Q: What does DFT (LDA) give for PtAs2O2 in R-3m?
A: The theoretical bandgap energy is 0.0 eV.

Task: estimate the optB88-vdW result for Si in Pm-3m (+0.75% biaxial strain in the (001) plane) (remark: doubtful: the k-mesh, or the interpolation on it, may be too coarse).
Answer: E$_{strained}$ − E$_{unstrained}$ 1.521 meV atom⁻¹ and average of the two in-plane principal stresses (tension taken as positive) 1.633 GPa

Task: estimate the DFT (r2SCAN) result for MgTiAu$_4$ in Cmmm.
Answer: atomic volume 17 Å³ per atom

Q: What does WC give for an atomically thin sheet of CdSn$_5$O$_6$ (biaxially strained in plane by -0.8%) (remark: doubtful)?
A: The CBM depth below vacuum is 3.2 eV.